First-principles data

Crystal, Space group, Case, Functional, Remark, E_form [eV], experiment
Ge2SiN4, "Cc, no. 9", "neutral H interstitial, 28-atom simulation cell, with respect to the elemental phases", PBEsol, -, 1.9, -
WMoS4, P-3m1, "neutral S-on-W antisite, 48-atom cell, from the pure elements", rev-vdW-DF2, doubtful: it includes the strain energy of another functional's geometry, 5.9, -
Co3NiSi8, "Pm-3m, no. 221", "neutral Co vacancy, 24-atom simulation cell, with respect to the elemental phases", PBE, doubtful: it includes the strain energy of another functional's geometry, 2.4, -
YSc2N3, P4/mmm, "neutral Y-on-Sc antisite (site 3 of 3), 48-atom cell, from the pure elements", r2SCAN+rVV10, doubtful: it includes the strain energy of another functional's geometry, 1.0, -
Ti2Si3C5, "R3m, no. 160", "neutral Ti vacancy (site 1 of 2), 40-atom simulation cell, with respect to the elemental phases", PBEsol, -, 7.3, -
LiRh2Si2, "P4/mbm, no. 127", "neutral Rh vacancy, 30-atom simulation cell, with respect to the elemental phases", PET-OMAD-S (machine-learned potential), -, 2.5, -
NbMoAl10, "P312, no. 149", "neutral antisite Nb on the Al sublattice (site 1 of 5), 36-atom simulation cell, with respect to the elemental phases", PET-MAD-S 1.6 (machine-learned potential), -, 0.1, -
tetragonal ZrO2, -, "neutral Zr vacancy, 24-atom simulation cell, Zr-rich chemical potentials", PET-OMat-S+D3(BJ) (machine-learned potential), -, 16.7, -
CaF2, Fm-3m, "neutral Li interstitial, 24-atom cell, F-rich", SevenNet-0 (machine-learned potential), -, 2.2, -
TiNbC2, "P4/mmm, no. 123", "neutral Nb vacancy, 32-atom simulation cell, with respect to the elemental phases", MACE-MPA-0 (machine-learned potential), -, 6.1, -
diamond-cubic Ge, "Fd-3m, no. 227", "neutral vacancy, 32-atom simulation cell, with respect to the elemental phases", PBE, doubtful: it includes the strain energy of another functional's geometry, 2.0, Ge (Fd-3m): vacancy formation energy = 192.9 kJ/mol
Ta2Mo2CN3, "P3m1, no. 156", "neutral Mo vacancy (site 1 of 2), 32-atom simulation cell, with respect to the elemental phases", LDA, doubtful: it includes the strain energy of another functional's geometry, 2.8, -